First-principles data

We ran r2SCAN+rVV10 on As1 Ca1 (P6̄2m) and found that its magnetic moment is 0.00 Bohr magnetons per atom.
We ran r2SCAN+rVV10 on B1 C1 N1 (Imm2) and found that its theoretical Kane energy EP of the lowest direct interband transition is 1.44 eV.
When KW2O6 (P4/mmm) is calculated with r²SCAN, the heat of formation is -2.34 eV/atom.
We ran r²SCAN on H4 In1 O4 Rb1 (C2) and found that its V/N is 11.1 A^3/atom.
We ran r2SCAN+rVV10 on Cs1 Cu1 Mg1 Te2 (Cccm) and found that its theoretical density is 5.09 g/cm3, its energy above the lowest-energy combination of other phases is 27 meV per atom and its atomization energy per atom is 3.23 eV/atom.
When Ca1 Pd1 Sn1 (F4̄3m) is calculated with r²SCAN, the theoretical density is 5.97 g/cm3, the energy above the lowest-energy combination of other phases is 183 meV per atom, the atomization energy per atom is 3.81 eV/atom and the D(EF) is 0.79 per eV per atom.
When ThTe (P63/mmc) is calculated with r²SCAN, the heat of formation is -1.24 eV/atom.
We ran PBEsol on Bi2 Na1 Te2 Y3 (R3̄m) and found that its electrical resistivity due to phonon scattering at 300 K along the least resistive direction is 50.09 uOhm cm, its maximum-to-minimum directional resistivity ratio is 4.58, its ρph(77 K) from Ziman's resistivity formula is 12.63 uOhm cm, its relative temperature coefficient of the electron-phonon resistivity, d(ln ρ)/dT, at 300 K is 0.35 % per K, its Drude relaxation time at 300 K is 31.0 fs and its ħω_p (PBEsol) is 1.53 eV.
We ran r²SCAN on C2 Ir1 Th1 (Amm2) and found that its magnetic moment is 0.00 Bohr magnetons per atom.
We ran r2SCAN+rVV10, from the Fermi surface on Li4 Pd1 Pt3 (P6̄m2) and found that its ⟨ħω_p⟩ is 6.93 eV.
When RbBr3 (Cmc21) is calculated with r2SCAN+rVV10, the heat of formation is -1.04 eV/atom. Experiment gives RbBr3 (Pnma) a formation enthalpy of -100 kcal/mol (298 K).
When TiS₂ (titanium disulfide) (R3̄m) is calculated with an independent-particle absorption spectrum (r2SCAN+D4, shifted to HSE06's gap), the ion-clamped dielectric constant within the independent-particle approximation (IPA) is 12.27, the static birefringence Δn (IPA) is 1.006, the independent-particle refractive index in the long-wavelength limit is 3.50 and the theoretical offset of the absorption edge above Eg is 0.48 eV. In the lab, TiS2 (P-3m1) shows an electronic permittivity of 13.7 (in the basal plane, infrared reflectivity) and a refractive index of 3.79 (at 589 nm, only one index listed).
We ran Boltzmann equation in PET-MAD, on a structure that the potential relaxed and DFT didn't on I4 La2 O2 Zn1 (P4̄m2) (temperature: 300) and found that its fractional contribution of the wave-like channel to κph at T = 300 K from the BTE using a machine-learning potential (MLP) is 3 %, its MLIP-BTE ratio of four-phonon to total scattering for heat-conducting modes at T = 300 K is 12 % and its phonon mean free path at which the normalized cumulative κL reaches 0.5 (BTE with an MLFF, T = 300 K) is 14.7 nm.
When Cs3 O3 Sb1 (P2₁3) is calculated with r²SCAN, the theoretical density is 4.84 g/cm3, the energy above the lowest-energy combination of other phases is -102 meV per atom and the atomization energy per atom is 3.52 eV/atom.
We ran r2SCAN+rVV10 on Sr2HgPb (I4/mmm) and found that its magnetic moment is 0.00 Bohr magnetons per atom.
When As1 Lu1 Pd1 (P6₃mc) is calculated with a learned potential, Reuss's bound at 300 K, on a structure that the potential relaxed and DFT didn't, the Reuss bulk modulus at 300 K from a machine-learning interatomic potential is 111.2 GPa.
When K2AgSb (Cmcm) is calculated with HSE06, the heat of formation is -0.47 eV/atom.
When Al1 C2 Si1 Ti4 (P6̄m2) (wavelength: 532, thickness: 10) is calculated with PBEsol, the minimum principal-axis plasma energy ħω_p,min is 2.80 eV, the spectral reflectance at 532 nm is 46 %, the localised surface plasmon Q factor (−ε1/ε2) for 532 nm light is 0.00, the perceptual lightness L* is 74, the a* value is 0.00 and the b* (yellowness/blueness) is 0.00.
When Ac2 O6 Te1 Th2 (P4/nmm) is calculated with DD-r2SCANH with spin-orbit coupling, the theoretical band gap is 3.32 eV.
When ThAuGe (P3m1) is calculated with PBEsol with the coupling to phonons, the electronic heat capacity coefficient γel is 8.30 mJ/(mol K²).
When Cu1 Ni1 Sr2 (P6₃/mmc) is calculated with r²SCAN, the heat of formation is -0.04 eV/atom.
When Li1 Mn1 Sb1 (P6₃mc) is calculated with r2SCAN+rVV10, the V/N is 21.1 A^3/atom.
We ran r2SCAN, averaged at 300 K on Te4S (P3221) and found that its average effective mass of holes is 0.43 mₑ.
We ran derived from perturbation theory for the dielectric response (r2SCAN) on Cu2 Pb1 Sn1 Te3 (Pnma) and found that its average transverse effective charge of lead is 5.16 e and its maximum refractive index n over all polarization directions is 5.03.
When VCO4 (Cmm2) is calculated with r2SCAN, of the electrons alone, the optical birefringence is 0.494 and the n is 2.088.
We ran Boltzmann equation in PET-MAD, on a structure that the potential relaxed and DFT didn't on Ir1 Rh1 S1 Se2 (P2₁/m) (temperature: 300) and found that its direction-averaged lattice thermal conductivity at 300 K from the phonon BTE with a machine-learning interatomic potential is 4.18 W m⁻¹ K⁻¹, its phonon thermal conductivity in the direction of highest conductivity at 300 K from Boltzmann transport calculations with an ML potential is 6.32 W m⁻¹ K⁻¹, its κL along the lowest-κ direction at 300 K (MLIP, BTE) is 1.97 W m⁻¹ K⁻¹, its max/min LTC anisotropy at 300 K (MLIP-BTE) is 3.20, its Tr(κL)/3 of the isotope-pure crystal at 300 K from the phonon Boltzmann equation with an ML interatomic potential is 4.22 W m⁻¹ K⁻¹ and its MLIP-predicted mean relative line width of the phonon modes at 300 K from the Peierls-Boltzmann equation is 1.4 %.
We ran r2SCAN+rVV10 on Ag1 K1 Te2 (P4/mbm) and found that its heat of formation is -0.48 eV/atom.
We ran r2SCAN+rVV10 on CsIO₃ (cesium iodate) (Pmn2₁) and found that its max(⟨me*⟩, ⟨mh*⟩) is 0.93 mₑ and its ratio of the larger to the smaller of the average electron and hole effective masses is 1.48.
We ran HSE06 on Na3SbS4 (I-43m) and found that its heat of formation is -0.86 eV/atom.
When Rb2 Sn1 Te5 (I4/mcm) is calculated with r2SCAN+rVV10, averaged at 300 K, the average effective mass of holes is 0.86 mₑ.
When Hf1 Si2 Zr1 (Amm2) is calculated with r2SCAN+rVV10, the heat of formation is -0.94 eV/atom.
We ran r2SCAN+rVV10 on CsEuCl₃ (cesium europium chloride) (Pm3̄m) and found that its V/N is 34.8 A^3/atom.